PBE0@PBE gives 4H-SiC (P63mc) (started as P63mc) a calculated E_g^dir of 5.062 eV. When SiC (cubic, F-43m) is measured, the smallest direct gap is 6.0 eV (300 K). PBE gives Ge2SbScSe5 (P3m1, No. 156) a calculated E_g^dir of 0.657 eV. PBE gives K2Hg3Ge2S8 (C2) (+2.25% shear strain between [001] and [010]) a calculated E_g^dir of 2.043 eV. HSE06@PBE gives BaSrZr2O6 (Amm2, No. 38) a calculated E_g^dir of 5.473 eV. HSE06 gives RbLiPb2Cl6 (P4/mmm, No. 123) a calculated E_g^dir of 2.358 eV. GW (G0W0@PBE) gives Na2CuClBr2 (P3m1) a calculated E_g^dir of 2.735 eV. B3LYP predicts that TiSi2O6 (C222, No. 21) (at 3 GPa) has a calculated E_g^dir of 6.406 eV. PBEsol predicts that AgCuBr2 (P3m1, No. 156) has a calculated E_g^dir of 0.336 eV.